scission of surface-bound Al(CH3)2F into surface-bound Al(CH3)F and CH3 on Ru(0001) | RPBE//rev-vdW-DF2 (remark: no saddle, as the path falls straight to the products; a reactant or product has no intact minimum) | highest energy on the proposed pathway, relative to the vapour-phase reactant: -0.74 eV
loss of one H atom from adsorbed SiH2F2 to the Rh(111) surface, leaving SiHF2* and H* | RPBE//rev-vdW-DF2 (remark: it probably has a faster way to split; no saddle was found on the path; a reactant or product has no intact minimum) | highest energy on the proposed pathway, relative to the vapour-phase reactant: 0.09 eV
*MoBr4 → *MoBr3 + *Br on Mo(110) predosed with bromine to 5.3 atoms nm⁻², cell cross-section 1.12 nm^2 | rev-vdW-DF2 (remark: this method missed its lab check on clean surfaces' barriers; the barrier may be too high, as the path starts above the reactants' lowest state; no saddle, and the path may rise further) | highest energy on the proposed pathway, relative to the vapour-phase reactant: -3.10 eV
the reaction C2H2* → 2 CH* on Ir(111) precovered with 3.9 C per nm², 1.03 nm² cell | optB88-vdW//rev-vdW-DF2 (remark: the same calculation in rev-vdW-DF2 missed its lab check on clean surfaces' barriers; the search may have missed a lower arrangement of the layer; the barrier may be far too high, as the top wasn't joined to the reactant; any barrier to entering the layer is left out; no saddle, as the path falls straight to the products) | highest energy on the proposed pathway, relative to the vapour-phase reactant: -1.50 eV